## YCu3Pt4O12 (Im-3)
r²SCAN results
total magnetic moment per atom: 0.11 μ_B/atom

## Mg8Pt2Cu (Immm)
r²SCAN results
D(E_F): 0.34 per eV per atom

## YMgPdAu (F-43m)
r²SCAN results
second-order elastic constant C11: 125 GPa
second-order elastic constant C12: 77.8 GPa
second-order elastic constant C44: 12.5 GPa

## Tl3La2HoS6 (C2/m)
r2SCAN+rVV10 results
remark: 4f levels left out
E_hull: 16 meV atom⁻¹
ρ: 6.24 g/cc
energy of formation including the spin-orbit interaction: -1.697 eV/atom

## MgIr2Ge (P4/mmm)
r²SCAN results
intraband plasma frequency: 4.18 eV
v_F,rms: 5.57 ×10⁵ m/s
product of resistivity and mean free path: 20.6 ×10⁻¹⁶ Ω m²
minimum unscreened plasma frequency: 3.96 eV
maximum plasma frequency: 4.60 eV
resistivity–mean free path product along the best axis: 14.9 ×10⁻¹⁶ Ω m²

## Co3Sn7 (Im-3m)
r²SCAN results
V_zz(Co): -0.56 ×10²¹ V/m²
η of the EFG at Co: 0.00
magnitude of the Co quadrupole coupling constant: 5.70 MHz
highest ν_NQR(Co): 1.22 MHz

## Mg6NiIn2 (P-62m)
r²SCAN results
maximum ρλ over the transport axes: 15.2 ×10⁻¹⁶ Ω m²

## TlNBr (P21/c)
r2SCAN+SOC results
valence-band spin-splitting energy: 0.00 meV
linear spin-splitting coefficient for holes: 0.00 eV Å
SOC-induced conduction-band spin splitting: 0.00 meV
conduction-band spin-splitting constant α: 0.00 eV Å

## TiVO4 (P21/c)
r2SCAN+U results
hole effective mass at 20° from the c* axis: 4.8 m_e
m_h* along b: 19 m_e
valence-band hole effective mass at an angle of 20° to a: 23 m_e

## Eu3SnI8 (R-3m)
r2SCAN+rVV10 shifted to the HSE06 gap results
long-wavelength index of refraction: 2.04
electronic dielectric constant: 4.17
index of refraction at 589 nm: 2.15
Δn(λ → ∞): 0.079
optical birefringence at 589 nm: 0.111
direct absorption onset at α = 1 μm⁻¹: 2.75 eV

## C14 Laves phase KAu2 (P63/mmc)
r²SCAN results
CIE L*: 67
CIELAB a* (+ red, − green): -4
CIELAB yellow-blue coordinate b*: -11
metric chroma C*_ab: 12

## Cr2As (P-62m)
r²SCAN results
slope of ln(magnetic moment) vs. ln(volume): 1.00
bulk modulus of elasticity: 87.1 GPa